DFT results

CaBr₂Cl₄ (space group P2/m) | r2SCAN | crystallographic density Dx: 2.70 g/cc | formation energy with respect to competing phases: 72 meV/atom | atomisation energy per atom: 2.57 eV atom⁻¹
Cs2BiCuBr6 (space group Fm-3m) | r2SCAN+rVV10 | crystallographic density Dx: 5.14 g/cc | formation energy with respect to competing phases: 12 meV/atom | atomisation energy per atom: 2.98 eV atom⁻¹
KLi₂As (space group Fm-3m) | PBE | crystallographic density Dx: 2.65 g/cc | formation energy with respect to competing phases: 137 meV/atom | atomisation energy per atom: 2.23 eV atom⁻¹
Ni₂Po₂Br (space group R-3m) | r2SCAN | crystallographic density Dx: 8.95 g/cc | formation energy with respect to competing phases: 91 meV/atom | atomisation energy per atom: 3.16 eV atom⁻¹ | N(EF): 0.41 per eV per atom